Simulation summary

We ran EAM (force field) on Al₄Co₃Ni (No. 229) and found that its formation energy referenced to the Pm3̄m phases of NiAl and CoAl is 32.19 meV/atom.